According to r2SCAN+rVV10, the reaction Zr-O + CH3OH → Zr-OCH3 + H-O of one molecule with one Zr-O bond in a-ZrO2 (molecule-free reference at a typical 2.38 Å bond, attacked Zr 6-fold coordinated by O, leaving O bound to 4 Zr at 86°, 92° and 92° to the bond) (remark: a learned potential made the glass) has an atoms-in-molecules (AIM) charge on the Zr undergoing attack of 2.60 e and a Bader charge on the leaving O atom of -1.36 e.
At the r2SCAN+rVV10 level, the reaction Zr-O + H2 → Zr-H + H-O of one molecule with one Zr-O bond in amorphous-phase Zr₂Al₂O₇ (at a 2.21 Å Zr–O bond taken as representative, attacked Zr coordinated to 7 O, leaving O to 2 Al and 1 Zr at angles of 97° and 139° to the bond, FS) (remark: a learned potential made the glass; other bonds change too; the attacked bond doesn't fully break) shows an atoms-in-molecules (AIM) charge on the Zr undergoing attack of 2.60 e, a Bader charge on the leaving O atom of -1.48 e, a net atomic charge of the molecule's attacking H from Bader analysis of -0.59 e and a transferred-H Bader charge of 0.62 e.